When a (0001)-oriented slab of CoNi<sub>2</sub> (t<sub>film</sub> ≈ 12 Å, surface ∥ parent {111}_cubic) is calculated with BLYP, the magnetic moment is 1.0 Bohr magnetons per atom.
When MoNi<sub>5</sub>(10-10) (No. 189) (3.8 Å thick film) is calculated with DFT-r2SCAN, the surface energy γ is 2.8 J/m^2.
We ran EV93 on a (101)-oriented slab of Pt<sub>3</sub>Ga (approximately 9 Å thick, with Co on the outermost Pt sites) and found that its electronic density of states near the Fermi level (within about 0.2 eV) is 0.723 states/eV per atom, its spin polarisation near the Fermi level is -47.17 % and its maximum local spin moment is 1.918 Bohr magnetons.
When Ti incorporated on the Sc sublattice (next to 4 Ni, 1 Pd and 3 Zn) in Sc<sub>4</sub>PdNi<sub>2</sub>Zn (No. 166) (1 out of 16) is calculated with BEEF-vdW (remark: doubtful: it includes the strain energy of another functional's geometry), the substitution energy is 0.5 eV.
We ran PET-OMat-S (machine-learned potential) on Pt incorporated on the Ag sublattice (next to 11 Ag and 1 As) in Ag<sub>8</sub>As (No. 139) (1 out of 24) and found that its substitution energy is -0.2 eV.
When Sc<sub>2</sub>IrAl(110) (No. 123) (11.6 Å thick film) is calculated with r2SCAN+rVV10, the computed bandgap is 0.0 eV.
We ran PBEsol+DMFT on Ti<sub>7</sub>AlO<sub>12</sub> (No. 1) (remark: doubtful: the cells may differ in a second way, such as a distortion that only some of them made, so their differences needn't come from the stated change) and found that its largest persistent d-electron local moment in the paramagnet is 0.711 Bohr magnetons and its m*/m<sub>band</sub> is 2.146.
We ran DFT-PBEsol on Pt<sub>5</sub>Se<sub>2</sub>S<sub>2</sub> (No. 7) and found that its mean atomic volume is 17 Å³ per atom.